Calculated properties

Al₃In₃WO₁₂ [No. 146]
functional: DFT (r2SCAN)
remark: doubtful: it includes the strain energy of another functional's geometry
energy of mixing from In6WO12 and Al6WO12 in the R-3 structure: 53.67 meV/atom